First-principles data

adsorbed Co cluster of size n = 3 on Si(111) whose top Si atoms each carry one H, lowest-energy configuration found, surface reaction allowed by r2SCAN+rVV10 (remark: this method missed its lab check; an atom lies within the surface; includes the cost of raising sunken adatoms to the surface; it reacts with the surface, and a lower structure may well be missing) -> cluster binding energy per atom vs. separated adatoms on the surface (positive = bound) 0.30 eV